PBEsol ΔSCF on r2SCAN+rVV10 geometries run on amorphous SiO2 with 4.1 Si-CH3 groups/nm², O atom (in C5H10O2; bonded to C, and to Si of the surface) of reacted tBuCOOH (turned into C6H13O2 (with CH3 from the slab, on Si)), 0.69 nm⁻² coverage (remark: its lab check passed, but had no case like this; one small patch, and a learned potential made the glass; other products may be lower) finished: core-level O 1s binding energy (from the vacuum level of the adsorbate-free surface, calibrated to one measured line) = 536.84 eV, core-level O 1s binding-energy shift (relative to the substrate's own line) = -0.46 eV
HSE06 ΔSCF on r2SCAN+rVV10 geometries run on non-crystalline HfO2 carrying 6.7 OH per nm² of surface, surface O atom (bonded to H and Hf, and to Hf of the adsorbate; level with the adsorbate-free surface's top heavy atom; one of 2 alike) beside intact adsorbed HfCl4, 0.84 nm⁻² coverage (remark: its lab check passed, but had no case like this; one small patch, and a learned potential made the glass) finished: core-level O 1s binding energy (from the vacuum level of the adsorbate-free surface, calibrated to one measured line) = 536.60 eV, core-level O 1s binding-energy shift (relative to the substrate's own line) = 2.25 eV